Computed values

monoclinic Na2Ba6Si4O15 (P21/c) | HSE06 | computed direct band gap 6.02 eV
monoclinic NdBrF2 (P21/m) | r²SCAN+rVV10 | bulk modulus B0 57 GPa
hexagonal ScWSi (P-62m), (20-21) surface plane | LDA | γ_surf 2.3 J/m2
NaTl-type lithium aluminide, (331) surface plane | r²SCAN | γ_surf 0.8 J/m2
calcio-olivine (calcium orthosilicate), (121) surface plane | r²SCAN | γ_surf 1.2 J/m2
tetragonal YMg4Pd2 (P42/mnm) | r²SCAN | volume 20 Å³ per atom
Zn2InGaO5 (P63/mmc) | HSE06 | HSE06 Fermi surface complexity factor for electrons 1 | minimum eigenvalue of the electron effective mass tensor at the HSE06 level 0.26 mₑ | maximum eigenvalue of the electron effective mass tensor at the HSE06 level 0.26 mₑ | smallest HSE06 direct gap between the first and second conduction bands near the band edge 0.43 eV | assured electron complexity factor (HSE06) 1 | assured DOS mass md* for electrons from HSE06 0.25 mₑ
orthorhombic Na2BaSi4 (Ima2), (010) surface plane | HSE06, as a correction to r²SCAN+rVV10 | ionization energy (HSE06) 3.00 eV | EA (HSE06) 1.48 eV
Fe5B6 (Cmmm), no spin | r²SCAN | volume 8 Å³ per atom
orthorhombic Ca3PdSb2 (Pnma) | the study of doping limits (r²SCAN+rVV10, against HSE06's band edges) | n-type Fermi-level pinning position below the conduction band edge -0.67 eV | EF − EV at the p-type doping limit -0.73 eV | doping limit (lesser of n-type and p-type) -0.73 eV
tetragonal Ag16Mg7PoO32 (I-4) | PBEsol | mass per unit volume 6.74 g/cm3 | energy above the convex hull of competing phases 63 meV/atom | DOS(EF) 0.20 per eV per atom
alpha-tetraphosphorus trisulfide, (102) surface plane | r²SCAN+rVV10 | γ_surf 0.1 J/m2
In2AsP (P-4m2) | HSE06 | computed E_gap 0.9 eV
tetragonal MgAl2Te4 (I-4), (211) surface plane | r²SCAN | γ_surf 0.5 J/m2
monoclinic copper germanium telluride (Cc) | r²SCAN | E_f -0.1 eV/atom [expt.: Cu2GeTe3 (phase not stated): formation enthalpy -92 kJ/mol, or -0.159 eV/atom (298 K, EMF)]
tetragonal KAg2SbS4 (I-42m) | r²SCAN+rVV10 | computed direct band gap 1.32 eV